Computed values

amorphous HfO2 with 6.7 OH per nm², Br atom (bonded to Hf, and to Hf of the surface) of intact adsorbed HfBr4, coverage 0.84 per nm² by HSE06 ΔSCF on r²SCAN+rVV10 geometries (remark: its lab check passed, but had no case like this; one small patch, and a learned potential made the glass) -> BE(Br 3d5/2) relative to E_vac of the surface prior to adsorption (single-line experimental calibration) 73.36 eV
Ru(0001)-(2×2) with 0.25 ML of O in hcp sites, Br atom (bonded to Hf, and to Ru of the surface) of intact adsorbed HfBr4, at a coverage of 0.99/nm² by r²SCAN ΔSCF on r²SCAN+rVV10 geometries (remark: its lab check passed, but had no case like this; partly dissociated, with a bond stretched by over 18%; a bond of the surface opens) -> Br 3d5/2 core-level binding energy relative to EF (calibrated against one experimental peak) 69.00 eV
α-cristobalite SiO2(101) with OSiMe3 and OH coverages of 2.4 and 2.4 nm⁻², Br atom (bonded to Hf; accepting an H bond from O; one of 4 alike) of intact adsorbed HfBr4, at a coverage of 0.61/nm² by HSE06 ΔSCF on r²SCAN+rVV10 geometries (remark: its lab check passed, but had no case like this; one of several forms of this termination) -> BE(Br 3d5/2) relative to E_vac of the surface prior to adsorption (single-line experimental calibration) 74.32 eV
pristine RuAl(110), Br atom (bonded to 2 Ru and Al of the surface) of reacted HBr (split into Br (on Al and Ru) and H (on Ru)), at a coverage of 1.00/nm² by RPBE ΔSCF on r²SCAN+rVV10 geometries (remark: its lab check passed, but had no case like this; other products may be lower) -> Br 3d5/2 core-level binding energy relative to EF (calibrated against one experimental peak) 69.15 eV
bare GaAs(110), Br atom (bonded to Ga of the surface) of reacted HBr (split into Br (on Ga) and H (on As)), coverage 0.74 per nm² by PBEsol ΔSCF on r²SCAN+rVV10 geometries (remark: its lab check passed, but had no case like this; other products may be lower) -> BE(Br 3d5/2) relative to E_vac of the surface prior to adsorption (single-line experimental calibration) 73.09 eV
pristine NiAl(110), Br atom (in Br3Si; bonded to Si; one of 2 alike) of reacted SiBr4 (split into Br3Si (on Al and Ni) and Br (on Al and Ni)), at a coverage of 1.08/nm² by r²SCAN ΔSCF on r²SCAN+rVV10 geometries (remark: its lab check passed, but had no case like this; other products may be lower) -> Br 3d5/2 core-level binding energy relative to EF (calibrated against one experimental peak) 69.26 eV
Al2O3(0001) (α phase, clean surface), Br atom (in Br3Si; bonded to Si, and to Al of the surface; one of 3 alike) of reacted SiBr4 (split into Br3Si (on Al and O) and Br (on Al)), at a coverage of 0.73/nm² by PBEsol ΔSCF on r²SCAN+rVV10 geometries (remark: its lab check passed, but had no case like this; other products may be lower) -> BE(Br 3d5/2) relative to E_vac of the surface prior to adsorption (single-line experimental calibration) 75.18 eV
pristine copper (111) substrate, Br atom (bonded to 3 Cu of the surface) of adsorbed atomic Br, at a coverage of 1.14/nm² by PBEsol ΔSCF on r²SCAN+rVV10 geometries -> Br 3d5/2 core-level binding energy relative to EF (calibrated against one experimental peak) 68.81 eV
bare Si(100), with buckled dimers (p(2×2)), Br atom (in Br3Ti; bonded to Ti) of reacted TiBr4 (split into Br3Ti (on Si) and Br (on Si)), coverage 0.85 per nm² by PBEsol ΔSCF on r²SCAN+rVV10 geometries (remark: its lab check passed, but had no case like this; other products may be lower; less sure, as electrons probably drifted into a level that the hole pulls down) -> BE(Br 3d5/2) relative to E_vac of the surface prior to adsorption (single-line experimental calibration) 73.92 eV
β-Si3N4(0001) slab terminated by 6.0 NH2 and 6.0 NH per square nanometer of surface, Br atom (no bond to the surface; accepting 4 H bonds from N) of reacted HBr (split into Br (with no bond to the surface) and H (on N)), at a coverage of 0.67/nm² by HSE06 ΔSCF on r²SCAN+rVV10 geometries (remark: its lab check passed, but had no case like this; other products may be lower) -> BE(Br 3d5/2) relative to E_vac of the surface prior to adsorption (single-line experimental calibration) 71.14 eV
pristine iridium (111) substrate, Br atom (bonded to 3 Ir of the surface) of adsorbed atomic Br, at a coverage of 0.98/nm² by r²SCAN ΔSCF on r²SCAN+rVV10 geometries -> Br 3d5/2 core-level binding energy relative to EF (calibrated against one experimental peak) 69.26 eV
gaseous gallium tribromide (GaBr3), Br atom (bonded to Ga; one of 3 alike), isolated molecule by PBEsol ΔSCF on r²SCAN+rVV10 geometries (remark: its lab check passed, but lacked some of these elements) -> EB(Br 3d5/2) (E_vac = 0, calibrated to one experimental line) 76.36 eV, Br 3d5/2 binding energy shift relative to Br bonded to H in gas-phase HBr -1.00 eV